## monoclinic hafnium oxide, Hf-site Re (Re_Hf), net spin 2 μB at charge +1 and 3 μB at charge 0
HSE06 results
remark: a lower electronic state was found; the host also self-traps holes; such values missed their lab check
full width at half maximum of the emission band at 0 K for hole capture at charge 0: 0.47 eV